Calculated properties

With r²SCAN molecular dynamics, we obtain for the recoil ejection of Ga(OH) from the surface of rearranged form of amorphous InGaZnO4 with OH (16.61 eV of recoil energy imparted along the outward normal to the entire Ga(OH) moiety, attached via 3 Ga–O bonds with its Ga lying 2.48 Å beneath the topmost atom, 1.16 nm² simulation cell, 0 K, single run) (remark: may be off, as the trajectory didn't conserve energy well; a learned potential made the glass) a magnetic moment enclosed by the atom-centred spheres of the Ga(OH) at a simulation time of 82.23 fs of 0.00 μ_B, a magnetic moment enclosed by the atom-centred spheres of the Ga(OH) at a simulation time of 100.23 fs of 0.00 μ_B, a magnetic moment enclosed by the atom-centred spheres of the Ga(OH) at a simulation time of 121.23 fs of 0.00 μ_B, a magnetic moment enclosed by the atom-centred spheres of the Ga(OH) at a simulation time of 143.43 fs of 0.00 μ_B, a magnetic moment enclosed by the atom-centred spheres of the Ga(OH) at a simulation time of 172.35 fs of 0.00 μ_B and a magnetic moment enclosed by the atom-centred spheres of the Ga(OH) at a simulation time of 205.35 fs of 0.00 μ_B.